Calculated properties

Formula & Space group & System & Method & Remark & Result \\
\hline
GeSi & P4/nmm & on the lattice of PdSi & DFT (PBEsol) & - & D(E) averaged from about 0.4 eV below to about 0.4 eV above EF 0.357 states/eV per atom; ħω_p (directional average) 12.96 eV; unscreened plasma energy in the basal plane 12.67 eV; c-axis Drude plasma frequency 13.52 eV; direction-averaged ρλ 4.716 10⁻¹⁶ Ω m²; (ρλ)_ab 4.837 10⁻¹⁶ Ω m² \\
LuCo₂ & No. 141 & - & DFT (PBEsol) & doubtful & D(E) averaged from about 0.4 eV below to about 0.4 eV above EF 1.224 states/eV per atom; spin polarization near EF -44.99 %; largest local magnetic moment (spin contribution) 1.061 μ_B \\